Simulation summary

ordered Zn₀.₂Hg₀.₈Se₀.₄Te₀.₆ (C2/m) was studied in PBEsol+D3, where its near-Fermi-level density of states (DOS, window half-width ≈ 0.2 eV) equals 0.481 states/eV per atom.